| Compound | Symmetry | System | Theory | Calculated E_gap [eV] | observed |
|---|---|---|---|---|---|
| SrCaY4O8 | F-43m | -2.4% biaxial strain in the (001) plane, other dimensions held | HSE06 hybrid DFT | 5.76 | - |
| orthorhombic In₂Al₂PAs₃ | Cmm2, #35 | - | PBEsol+D3(BJ) | 1.02 | - |
| monoclinic titanium platinum selenide (TiPt₂Se₆) | C2/m, #12 | - | HSE06+D3(BJ) | 0.61 | - |
| monoclinic AsNS₂F₆ | C2/m, #12 | under 4 GPa | GLLB-SC | 3.56 | - |
| tetragonal intermetallic RuRh₂In₃ | I4/mmm, #139 | - | TM | 0.00 | - |
| GeH4 | Pmma | - | DFT-LDA | 0.00 | - |
| tetragonal calcium titanium oxide perovskite | - | under uniaxial strain of +1.6% in the [100] direction | evGW@r2SCAN | 4.90 | unstrained CaTiO3 (perovskite): band gap 3.5 eV (approximate value) |
| tetragonal Ti₂Co₄GeAl | P4/mmm, #123 | - | OFR2 | 0.00 | - |